Compound	Symmetry	System	Theory	Remark	Energy of the overall reaction per atom removed [eV]
amorphous HfO2 with 6.7 F/nm²	-	reaction Hf* + 4 F* + Ga(NMe2)3(g) → Hf vacancy + HfF3(NMe2)(g) + GaF(NMe2)2(g) at a top Hf atom (originally bonded to 5 F and 1 O), 1.19 nm² cell	RPBE//r2SCAN+rVV10	r2SCAN+rVV10 missed its lab check on which materials etch; one patch of a glass that a learned potential made; the surface is metastable, as it has a lower form	1.78
non-crystalline HfF4	-	reaction Hf* + 4 F* + 2 Al(CH3)3(g) → Hf vacancy + HfF2(CH3)2(g) + 2 AlF(CH3)2(g) at a top Hf atom (originally bonded to 6 F), 1.39 nm² cell	HSE06-D3(BJ)//r2SCAN+rVV10	r2SCAN+rVV10 missed its lab check on which materials etch; one site of one small amorphous model	3.09
ZrF4(s)	C2/c	etch reaction ZrF4(s) + 4 HI(g) → ZrI4(g) + 4 HF(g)	ωB97M-V//r2SCAN+rVV10	only r2SCAN+rVV10 has a lab check's verdict	4.00
GaF3(01-12) with a single extra GaF3 formula unit	-	reaction Ga* + 3 F* + 2 Sn(acac)2(g) → GaF(acac)2(g) + 2 SnF(acac)(g) at the added Ga atom (originally bonded to 6 F), 2.01 nm² cell	ωB97M-V//r2SCAN+rVV10	r2SCAN+rVV10 missed its lab check on which materials etch	1.33